{"formula": "CaF2", "sg": "Fm-3m", "case": "interstitial H, net spin 0 μB at charge +1 and 1 μB at charge 0", "xc": "DFT (r2SCAN)", "remark": "one charge is never the lowest (negative U); one vibration describes it poorly; such values missed their lab check", "S_HR in charge state +1, from the geometry of charge state 0": 80, "1D effective phonon energy ħΩ, charge +1, +1/0 CCD [meV]": 69, "1D effective phonon energy ħΩ, charge 0, +1/0 CCD [meV]": 41}
{"formula": "α-quartz SiO2", "sg": "P3221", "case": "C on Si's site next to a vacancy of O, net spin 0 μB at charge -2 and 1 μB at charge -3, in a metastable form at charge -2", "xc": "HISS", "remark": "it has rearranged away from the named sites; an unsure charge correction; one vibration describes it poorly; such values missed their lab check", "S_HR in charge state -2, from the geometry of charge state -3": 62, "1D effective phonon energy ħΩ, charge -2, -2/-3 CCD [meV]": 41, "1D effective phonon energy ħΩ, charge -3, -2/-3 CCD [meV]": 20}
{"formula": "β-Si3N4", "sg": "P63/m", "case": "Hf on Si's site next to Mg on Si's site, net spin 0 μB at charge 0 and 1 μB at charge -1", "xc": "DD-r2SCAN", "remark": "one vibration describes it poorly; from an extrapolated curve; such values missed their lab check", "S_HR in charge state 0, from the geometry of charge state -1": 18}
{"formula": "θ-Al₂O₃", "sg": "C2/m, #12", "case": "N replacing O, 3-fold Al-coordinated O site, mean distance 1.83 Å, total magnetic moment 0 μB for q = +3 and 1 μB for q = +2", "xc": "hybrid DFT (HSE06)", "remark": "it has rearranged away from the named sites; the same atoms are lower as another defect; a lower electronic state was found; one vibration describes it poorly; such values missed their lab check", "S_HR in charge state +3, from the geometry of charge state +2": 24, "1D effective phonon energy ħΩ, charge +3, +3/+2 CCD [meV]": 74, "S_HR in charge state +2, from the geometry of charge state +3": 88, "1D effective phonon energy ħΩ, charge +2, +3/+2 CCD [meV]": 57}
{"formula": "hexagonal La₂O₃", "case": "vanadium replacing La, μ_tot(q = 0) = 2 μB, μ_tot(q = -1) = 3 μB", "xc": "DFT (r2SCAN)", "remark": "one vibration describes it poorly; such values missed their lab check", "S_HR in charge state 0, from the geometry of charge state -1": 41, "1D effective phonon energy ħΩ, charge 0, 0/-1 CCD [meV]": 49, "1D effective phonon energy ħΩ, charge -1, 0/-1 CCD [meV]": 18}
{"formula": "hexagonal BN", "case": "Si replacing B, μ_tot(q = +1) = 0 μB, μ_tot(q = 0) = 1 μB", "xc": "DD-r2SCAN", "remark": "one vibration describes it poorly; such values missed their lab check", "S_HR in charge state +1, from the geometry of charge state 0": 43, "1D effective phonon energy ħΩ, charge +1, +1/0 CCD [meV]": 43, "1D effective phonon energy ħΩ, charge 0, +1/0 CCD [meV]": 26, "photoluminescence linewidth at 0 K for recombination of a valence-band hole with the defect in charge state 0 [eV]": 0.45}
{"formula": "diamond (C)", "case": "interstitial H adjacent to a substitutional B impurity, μ_tot(q = 0) = 0 μB, μ_tot(q = -1) = 1 μB", "xc": "DD-r2SCAN", "remark": "the pair isn't bound at some charges; one vibration describes it poorly; from an extrapolated curve; such values missed their lab check", "S_HR in charge state -1, from the geometry of charge state 0": 21}
{"formula": "beta-Ga₂O₃", "sg": "C2/m, #12", "case": "Na replacing Ga, 6-fold O-coordinated Ga site, mean distance 2.00 Å, total magnetic moment 0 μB for q = 0 and 1 μB for q = -1", "xc": "DFT (r2SCAN)", "remark": "the spin is unsure; one vibration describes it poorly; from an extrapolated curve; such values missed their lab check", "S_HR in charge state 0, from the geometry of charge state -1": 6.5, "S_HR in charge state -1, from the geometry of charge state 0": 100}
{"formula": "C-type Y₂O₃", "case": "Zn replacing Y, 6-fold O-coordinated Y site, mean distance 2.28 Å, total magnetic moment 0 μB for q = -1 and 1 μB for q = -2", "xc": "DFT (r2SCAN)", "remark": "it has rearranged away from the named sites; one charge is never the lowest (negative U); one vibration describes it poorly; one charge would lose its carrier to a band; from an extrapolated curve; such values missed their lab check", "S_HR in charge state -2, from the geometry of charge state -1": 85}
{"formula": "monoclinic HfO2", "sg": "P21/c", "case": "In on Hf's site next to Lu on Hf's site, net spin 0 μB at charge 0 and 1 μB at charge -1", "xc": "hybrid DFT (HSE06)", "remark": "one charge is never the lowest (negative U); one vibration describes it poorly; from an extrapolated curve; such values missed their lab check", "S_HR in charge state 0, from the geometry of charge state -1": 36}